Formula	Space group	System	Theory	Remark	Result
MoWNb	P3m1	-3% biaxial strain in the (0001) plane, other dimensions held	SCAN	doubtful: the average over energy may be far from the value at the Fermi level itself, and can even change the other way	average DOS within approximately ±0.2 eV of the Fermi level 0.446 states/eV per atom
GeBi₂Sb₂Se₇	P-3m1	-	r2SCAN+rVV10	doubtful: the gap is so narrow that the bands may be inverted	mh* (harmonic average over directions) 0.130 m_e
GaCr₃O	Pm-3m	-	r²SCAN	without LO-TO splitting	maximum zone-center phonon frequency (no LO-TO splitting) 552 cm⁻¹
Zn2HfSnN4	Pc	+0.75% uniaxial strain along [010]	PBE	-	largest N–ligand distance in the first coordination shell 2.105 angstrom; average transverse strain -0.232 %
Li2PbO2	C2/c	-	PBE	-	θD from the mean sound velocity 191.3 K
BiSb₃S₃Te₃	-	2D slab, +6% biaxial strain in its plane	HSE06	-	calculated smallest direct gap 1.291 eV
Ca3PH3	Pm-3m	-	PBEsol	-	electron effective mass 0.66 m_e
Al₂In₂Sr	Imm2	-	PBE+D3	-	mean atomic volume 25.6 Å3/atom